First-principles data

| Crystal | Case | Theory | Remark | Additional specific resistance due to the solute [fΩ m²] | Specific resistance [fΩ m²] | Electron reflection coefficient R (mean) [%] | Area-normalized Landauer conductance [×10¹⁵ S/m²] |
|---|---|---|---|---|---|---|---|
| Si segregated to the Σ3 (111)[1-10] symmetric tilt GB in body-centred cubic Mo | Mo-site substitution, solute areal density 1.45 nm⁻² | PBEsol + Landauer transport | the same calculation in r2SCAN missed its lab check on pure metals' clean boundaries | 0.093 | 0.862 | 52.0 | 0.6024 |
| Co solute at the (10-11)[1-210] STGB in hcp Ru | Ru-site substitution, solute areal density 7.6 nm⁻² | r2SCAN + Landauer transport | this method missed its lab check on pure metals' clean boundaries; the functionals differ widely on the added resistance; what a magnetic solute adds depends strongly on the functional; the functionals differ on the solute's moment; may not be converged | 0.081 | 0.365 | 37.3 | 1.019 |